Computed values

PbLa2Br2 (P-3m1); r²SCAN+rVV10 shifted to the HSE06 gap; ordinary index n_o at 589 nm (E ⊥ c): 2.20; n_c(589 nm): 3.72
KNa2IrCl6 (R3); r²SCAN+rVV10 shifted to the HSE06 gap; ordinary index n_o at 589 nm (E ⊥ c): 1.79; n_c(589 nm): 1.80
Rb2Zr3OF12 (R-3m); r²SCAN shifted to the HSE06 gap; ordinary index n_o at 589 nm (E ⊥ c): 1.59; n_c(589 nm): 1.60
Rb2GeTeO6 (R3); r²SCAN shifted to the HSE06 gap; ordinary index n_o at 589 nm (E ⊥ c): 1.79; n_c(589 nm): 1.76